1. ordered Sc0.5Al0.5N (C2): hybrid DFT (HSE06) theoretical E_gap 2.14 eV
2. HfZrS4 (P21/c), (010) surface, 12.5 Å film: PET-OMat-S (machine-learned potential) γ_surf 0.33 J m⁻²